{"compound": "PdPt2Cu", "space_group": "R-3m", "method": "r²SCAN", "σ_abs/V for a small spherical nanoparticle in water at λ = 400–700 nm [μm²/μm³]": 15, "σ_abs/V for a small spherical nanoparticle in water at λ = 700–1350 nm [μm²/μm³]": 2.8}